tetragonal WHfO4 (P4/mmm), (101) surface plane, slab thickness = 8.7 Å by PBE => density of states within about 0.2 eV of the Fermi level 0.585 states/eV per atom
trigonal GaScS3 (P3m1) by PET-OMAD-S+D3(BJ) (machine-learned potential) => formation energy -1.4 eV/atom
fergusonite lutetium tantalate (C2/c), (010) surface plane, slab thickness = 16.3 Å by PBE => electron affinity 3.7 eV
rock-salt barium oxide (Fm-3m), (110) surface plane, slab thickness = 6.0 Å by PBE+D4 => ionization potential 2.5 eV [experiment: BaO (Fm-3m): ionisation energy = 5 eV (photoemission threshold)]
tetragonal rutile vanadium dioxide, (100) surface plane, slab thickness = 4.5 Å by PBE => work function 5.2 eV [experiment: VO2 (P21/c): work function = 4.81 eV]
GeSnO4 (P21/c), (001) surface, 10.3 Å film by PBE+D3 => electron affinity 6.1 eV
PbCdI4 (P2/m) by MS2 => electron effective mass 0.53 m_e
rhombohedral Ti3WC4 (R-3m), molybdenum at the titanium position (Mo(Ti)) (site 2 of 2), 1 of 12 replaced by r²SCAN (remark: doubtful: it includes the strain energy of another functional's geometry) => substitution energy 1.7 eV